{"formula": "AmOCl(100) slab", "sg": "No. 129", "case": "9.9 Å thick film", "xc": "PBEsol+SOC", "remark": "doubtful", "work function Φ [eV]": 3.78}